Calculations on neutral nitrogen at an interstitial site in Ga6RhY2 (P-3, trigonal) (periodic cell with 27 atoms) with DFT-PBEsol yield an electronic DOS in a window of about ±0.4 eV centered on the Fermi energy of 0.418 states/eV per atom.
With DFT-PBEsol, we obtain for a gold-on-vanadium substitution in V2ZnO4 (I4_1/amd, tetragonal) (substituted fraction x = 1/8) (remark: not the ground state) an electronic DOS in a window of about ±0.4 eV centered on the Fermi energy of 0.538 states/eV per atom, a near-E_F spin polarization of 77.99 %, a total spin moment m_s of the cell of 11.96 Bohr magnetons and a maximum atom-resolved spin moment of 1.519 Bohr magnetons.